{"formula": "Ga2AlAs3", "sg": "P63mc", "case": "zinc-for-gallium substitution (ZnGa) (site 2 of 2), 1/12 substitution", "xc": "SevenNet-0 (machine-learned potential)", "substitution energy [eV]": 0.25}
{"formula": "AgTa2Sb3", "sg": "P-4m2", "case": "magnesium-for-silver substitution (MgAg), 1/4 substitution", "xc": "GGA-PBEsol", "substitution energy [eV]": -0.32}
{"formula": "AgAlSSe", "sg": "R3m", "case": "antimony-for-selenium substitution (SbSe), at a (0001) biaxial strain of +3% (ordered structure's axes), site fraction 1/7", "xc": "LDA", "substitution energy [eV]": 1.01}
{"formula": "Si3CGe2", "sg": "P3m1", "case": "antimony-for-germanium substitution (SbGe) (site 1 of 2), 1/8 substitution", "xc": "r²SCAN", "remark": "doubtful: it includes the strain energy of another functional's geometry", "substitution energy [eV]": 1.21}
{"formula": "InGa3Al2N6", "sg": "Pm", "case": "scandium-for-aluminum substitution (ScAl) (site 2 of 2), 1/4 substitution", "xc": "PET-MAD-S 1.6+D3(BJ) (machine-learned potential)", "substitution energy [eV]": -0.20}
{"formula": "MgZnO2", "sg": "C2/m", "case": "aluminum-for-zinc substitution (AlZn) (site 1 of 2), 1/9 substitution", "xc": "GGA-PBE", "substitution energy [eV]": -1.71}
{"formula": "SnSi5C6", "sg": "P3m1", "case": "B substituting for C (site 2 of 6), 1 in 24", "xc": "r²SCAN", "substitution energy [eV]": 2.01}
{"formula": "Hf8C5", "sg": "R-3m", "case": "zirconium-for-hafnium substitution (ZrHf) (3-fold site), 1/16 substitution", "xc": "GGA-PBE", "substitution energy [eV]": 0.02}